Simulation summary

formula; symmetry; case; functional; remark; harmonic average of the effective mass of holes over crystal directions [m₀]
SnWO₅; Cc, #9; -; r2SCAN; doubtful; 7.816
rutile ZnF2; P42/mnm; +1.5% uniaxial strain along [001]; r2SCAN; doubtful; 1.699